crystal  space group  system  functional  remark  result
CaLi2SiO4  #121  (100) surface plane, 12.6 Å slab  DFT (r2SCAN)  -  average nearest-neighbour interatomic distance 1.793 Å; slab thickness between the outermost nuclei 11.93 Å; shortest nearest-neighbor distance 1.617 Å
Ga2CO  #156  N_C, 1 out of 9  DFT-PBE  -  N(E) within ~0.4 eV of EF 0.068 states/eV per atom
AlGaN2  #156  (11-20) surface plane, 9.5 Å slab  DFT-PBEsol  -  CBM depth below vacuum 3.67 eV
In6PSb5  #164  Sn_Sb (site 2 of 3), dopant: Sn, 6.67%  SCAN  doubtful: the k-mesh, or the interpolation on it, may be too coarse  N(E) within ~0.4 eV of EF 0.515 states/eV per atom